First-principles data

Crystal & Theory & Modulus of rigidity (G) [GPa] & Young's modulus [GPa] & ν & ρ [g cm⁻³] & Bulk modulus (K) [GPa] & Universal anisotropy factor A$_U$ & measured \\
\hline
KTP-type thallium titanyl phosphate & r2SCAN meta-GGA & 53.1 & 133 & 0.25 & 5.42 & 89.6 & 0.06 & density 5.41 g/cm³ (single crystal) \\